Simulation summary

[HSE06-D3(BJ)//r²SCAN+rVV10 with a CCSD(T) cluster correction] a-SiO2 with 4.1 F atoms/nm², etch step (*O)SiF3 + CF2(g) → SiF3-CF2-*O (CF2 inserting into the Si-O back bond; once the site has reacted with 2 HF), initial Si coordination: F at 1.56, F at 1.57, F at 1.57, O at 1.60 Å, bond broken: 1.60 Å, lateral cell area 1.45 nm² (remark: r2SCAN+rVV10 missed its lab check on barriers; one patch of a glass that a learned potential made; one site of one small amorphous model; the surface is metastable, as it has a lower form): forward barrier from the adsorbed state = 1.27 eV, relative TS energy (separated reactants = 0) = 1.05 eV, ΔE‡_rev = 1.10 eV, largest energy rise from any state to a later one on the reaction profile (overall barrier) = 1.27 eV